Computed values

PBEsol run on Tl₂ThSnS₄ in P2/m finished: bulk modulus K = 45 GPa